short-circuited capacitor of tetragonal P4mm PbTiO3(001) with Ru-terminated RuAl(001) electrodes, film of 16 cation layers, bottom termination TiO2, top termination PbO, CsCl-structure RuAl electrodes matched to the film lattice, ideal abrupt interfaces, single-domain, P directed away from the bottom interface by RPBE on r2SCAN+rVV10 geometries (remark: not checked against measurements; the electrode is strained by up to 8.0%) → electric field across the film thickness (negative when opposing the polarisation) -0.7 MV/cm
HfZrO4 (HZO) in P2_1, erbium substituting for zirconium, atomically ordered alloy by HSE06 (remark: not checked against measurements) → highest thermodynamically stable charge state 1 e, lowest stable charge state -1 e